First-principles data

HSE06 gives CsBrF₆ (space group R3̄m, No. 166) (-3% strain applied along the [0001] axis) a computed smallest direct gap of 5.378 eV, an energy relative to the unstrained cell of 1.681 meV/atom and a uniaxial stress, positive in tension of -0.391 GPa. r²SCAN+rVV10 gives Ta₄AuC₂As (space group P6̄m2, No. 187) (-1.6% (0001) biaxial strain) (remark: doubtful: the average over energy may be far from the value at the Fermi level itself, and can even change the other way) a density of states within about 0.2 eV of the Fermi level of 0.395 states/eV per atom. r²SCAN+rVV10 predicts that Hf2S2SeTe (space group Cm) (Cm order with 30% unlike pairs) has a volume of 25.5 Å³ per atom. LDA gives SiCl₂F₃I (space group Cmce, No. 64) an electron effective mass of 1.76 electron masses.